Computed values

Compound  Symmetry  Case  Functional  Remark  Ionization energy [eV]
N₂S₃Cl₂ (chlorothiodithiazyl chloride)  -  2D sheet  HISS  doubtful  7.3
ScZrTaO₆ (100) surface  No. 102  4.8 Å slab  WC  -  7.5
TlSbF₆ (thallium(I) hexafluoroantimonate)  No. 12  (100) surface, 11.4 Å slab  HSE12s  -  9.1
Ag₂GeS₃ (010) surface  No. 9  6.0 Å slab  r²SCAN  -  6.0
Cu₂SnBr₆  -  2D sheet  LDA  -  6.2
Ca2AsH  P4/nmm  (100) surface, 8.7 Å film  r²SCAN  -  3.0
CsBaIrH6  F-43m  (110) surface, 11.7 Å film  vdW-DF3-opt1  -  4.2
Ba2In2O5  C2/m  (001) surface, 11.9 Å film  optB86b-vdW  -  4.9
SrHOCl (112̄0) surface  No. 186  8.2 Å slab  PBEsol  -  5.9
BeZnTe₂ (010) surface  No. 26  21.4 Å slab  HSE06  -  5.5
BaCrO₄ (barium chromate(VI))  No. 63  (001) surface, 15.9 Å slab  HSE06  -  7.9
ilmenite-type magnesium metagermanate (101̄1) surface  No. 148  12.3 Å slab  SCAN  -  6.2
SrTa2O6  P-31m  (11-20) surface, 10.6 Å film  PBEsol  -  7.7
AgNCO  No. 11  2D sheet, 2L  r2SCAN+D4  -  7.5
AuGaS₂ (010) surface  No. 9  16.8 Å slab  r²SCAN  -  5.9
In3Ga2PAs4  Cm  (010) surface, 6.2 Å film  LDA  -  5.2
CoI3  C2/m  sheet, 1 layer  HSE06  -  6.1
ordered Cd₀.₄Zn₀.₆S (100) surface  No. 5  8.8 Å slab  HSE06  -  6.2
YScO3  R-3  (10-11) surface, 18.2 Å film  HSE03+SOC  -  5.4
InGa3P3Sb  P3m1  (11-20) surface, 4.0 Å film  mBEEF  -  5.9
Rb₂YScS₄ (112̄0) surface  No. 164  7.8 Å slab  LDA  -  4.5
Cs2SnCl4Br2  I4/mmm  (100) surface, 11.3 Å film  HSEsol  -  7.7
Sc₄Ga₂O (100) surface  No. 139  4.2 Å slab  r²SCAN  -  3.0
CdCo2F6  P-31m  (11-20) surface, 10.3 Å film  PBEsol  -  5.5
Cs₂Pt₂NiSe₄ (110) surface  No. 69  5.7 Å slab  HSE06  -  4.0
GeP (germanium monophosphide)  No. 160  2D sheet, 4L  HSE06+D3(BJ)  doubtful  5.1
ordered Mg₀.₅Cd₀.₅I₂  No. 10  2D sheet, 1 monolayer  r2SCAN+D3(BJ)  -  6.6
AuAsTe  No. 29  2D sheet, 2L  HISS  -  5.2
ScSe₂  -  thin film exposing the (001) face, thickness ~10 Å, Te replacing the outermost Se atoms  HSEsol  -  4.8
CdSn₂Te₃ (100) surface  No. 139  4.4 Å slab  PBEsol  -  4.9
K₂CdSnS₄ (100) surface  No. 5  17.7 Å slab  r2SCAN+D3(BJ)  -  6.1
KLi₂LuSb₂ (112̄0) surface  No. 164  6.9 Å slab  HSEsol  -  4.0